Calculated properties

Task: estimate the r2SCAN+rVV10 result for a surface O atom (bonded to H and 2 Al, and to Ti of the adsorbate; level with the adsorbate-free surface's top heavy atom) beside the adsorbed product of the step O-H* + O-TiCl3* → (O)2TiCl2* + HCl (earlier: TiCl4 binds at O-H and loses Cl as HCl) on hydroxyl-covered (0001) face of alpha-Al2O3 bearing 15.3 bridged OH groups per square nanometre (at a coverage of 0.73/nm²) (remark: the product may have lower forms).
Answer: bond length d(O-H) 0.97 Å, min. O-Al bond distance 1.87 Å, O-Al bond length (max) 2.07 Å and O(surface)-Ti(adsorbate) bond distance 2.10 Å

Q: What does r2SCAN+rVV10 give for an O atom (in HMnO; bonded to H and Mn; accepting an H bond from O) of the adsorbed product of the step O-Mn(EtCp)* + H2O → O-Mn(OH)* + EtCpH (earlier: Mn(EtCp)2 binds at O-H and loses EtCp as EtCpH) on silanol-terminated SiO2 (α-cristobalite, (101) face) with 4.9 single ≡Si–OH sites per nm² (at a coverage of 0.61/nm²) (remark: the product may have lower forms)?
A: The bond length d(O-H) is 0.96 Å, the bond length d(O-Mn) is 1.90 Å, the hydrogen-bond distance to the H of the donor O–H group is 1.55 Å and the vertical position with respect to the top non-H surface atom prior to adsorption is 1.5 Å.